- Na3MnGa3O8 (R-3m): r2SCAN+U shifted to the HSE06 gap n(E ⊥ c) at 589 nm 2.00, n (E ∥ c, λ = 589 nm) 1.83
- Cs8AuI4Cl3 (R-3m): r2SCAN+rVV10 formation energy from the elements -1.76 eV atom⁻¹
- La3Si2 (Immm): DFT-r2SCAN electronic DOS at the Fermi energy 0.72 per eV per atom
- Ta12P7 (P-6): DFT-r2SCAN DOS at the Fermi level (SOC included) 0.30 per eV per atom, E_coh (SOC) 6.81 eV atom⁻¹
- Na2Li2PtO4 (C2/m): r2SCAN shifted to the HSE06 gap direct absorption onset at α = 1 μm⁻¹ 3.63 eV, computed E_onset − Eg 0.52 eV, direct absorption onset at α = 10 μm⁻¹ 4.43 eV, direct optical absorption coefficient α at λ = 589 nm 0.00 per μm, ideal solar conversion efficiency of a 0.5 micron thick PV cell without phonon-assisted absorption 1.1 %
- skutterudite PrOs4Sb12: DFT-r2SCAN occupation n_5p per Sb atom 3.2, EF-referenced center of mass of the occupied Sb 5p partial DOS -2.87 eV
- CaScGaS4 (Imma): DFT-r2SCAN ⟨q_Bader⟩(Ca) 1.49 e, ⟨q_Bader⟩(Sc) 1.89 e, ⟨q_Bader⟩(Ga) 1.39 e, ⟨q_Bader⟩(S) -1.19 e
- MgTi11O20 (Cm): r2SCAN+U shifted to the HSE06 gap RI at 589 nm (vibration direction 3° from a) 1.57, n (E ∥ b, λ = 589 nm) 2.39, RI at 589 nm (close to the ab-plane normal) 2.60